DFT results

At the hybrid DFT (HSE06) level, cubic Hf2NbPt (No. 225) shows a theoretical band gap of 0.0 eV.
According to rSCAN, tetragonal AlGaSe5 (No. 82) has a theoretical smallest direct gap of 2.057 eV.
At the PET-OMAD-S (machine-learned potential) level, tetragonal K2SCl4I2 (No. 87) shows an elastic constant C11 of 21.74 GPa, an elastic constant C12 of 3.01 GPa, an elastic constant C13 of 9.30 GPa, an elastic constant C33 of 18.28 GPa, an elastic constant C44 of -11.34 GPa and a highest zone-centre vibration of the computed cell of 321.8 cm⁻¹.
According to DFT (r2SCAN), MgZn4SeTe4 (Imm2) (-2.4% uniaxial strain along [001]) has a static dielectric constant of 10.
At the DFT-LDA level, cubic IrAgCuAl (No. 216) (remark: without LO-TO splitting) shows a highest zone-center phonon frequency of 291 cm⁻¹.
According to DFT (r2SCAN), tetragonal LuSc3S4F4 (No. 107) ((110) plane strained biaxially by +1.5%) (remark: doubtful) has a static dielectric constant of 23.
At the HSE06+D3 level, triclinic AlBr2I (No. 2) (at 6 GPa) (remark: without LO-TO splitting) shows a highest zone-center phonon frequency of 452 cm⁻¹.
At the rVV10 level, PdSnSe3 (C2/m) shows a mean electron effective mass of 0.28 electron masses.